Computed values

1. 3R-MoSe$_{2}$: r2SCAN+rVV10 mean Bader basin volume (Mo) 13.8 Å³, mean Bader basin volume (Se) 24.1 Å³
2. rhombohedral In$_{8}$Pd$_{6}$Sc in R$\bar{3}$: DFT (r2SCAN) mean Bader basin volume (Sc) 11.3 Å³, mean Bader basin volume (Pd) 20.7 Å³, mean Bader basin volume (In) 20.6 Å³